Calculated properties

Calculations on interstitial O in amorphous InGaZnO4 (cooled at 3 K/ps) (charge -1, with O bonded to Zn at 1.95 Å, Zn at 2.06 Å) with DFT-r2SCAN (remark: a learned potential made the glass) yield a Bader charge on that O atom of -0.90 e. Calculations on interstitial O in amorphous Ga-Zn-O with an Ga/Zn atomic ratio of 1/5 (in the -1 charge state, where oxygen bonds to zinc atoms at 1.95, 1.95 and 2.02 Å) with DFT-r2SCAN (remark: a learned potential made the glass; a lower form of another sort isn't counted; the holes would rather be in the valence band) yield a Bader charge on that O atom of -0.96 e. Calculations on interstitial O in amorphous In-Ga-O with an In/Ga atomic ratio of 1/5 (charge state -1, O–Ga bond length 2.14 Å, O–In bond lengths 2.20 and 2.22 Å) with DFT-r2SCAN (remark: a learned potential made the glass) yield a Bader charge on that O atom of -0.87 e.